Calculated properties

r²SCAN+rVV10 gives the (0001) face of La₅Bi₃ (P6₃/mcm, hexagonal) a vacuum work function of 2.50 eV.

r2SCAN meta-GGA predicts that the (001) face of Th₂CoGe₂ (C2/m, monoclinic) has a vacuum work function of 2.93 eV.

r2SCAN meta-GGA gives the (111) face of D022 TaNi₃ (I4/mmm, tetragonal) (no spin) a vacuum work function of 4.48 eV.

r2SCAN meta-GGA gives the (001) face of Os₄ZnAl₆Ge (P2, monoclinic) a vacuum work function of 4.49 eV.

r2SCAN meta-GGA gives the (0001) surface of Ti5Ta2Si2N10 (P-3m1) a vacuum work function of 5.22 eV.

r2SCAN meta-GGA predicts that the (10-10) surface of NaHfS2 (P63/mmc) has a vacuum work function of 2.49 eV.

r2SCAN meta-GGA predicts that the (0001) face of LiSc₃Sb₂Te₂ (R3̄m, rhombohedral) has a vacuum work function of 3.37 eV.

r2SCAN meta-GGA gives the (0001) face of CdIn₂N₂ (P6₃/mmc, hexagonal) a vacuum work function of 3.68 eV.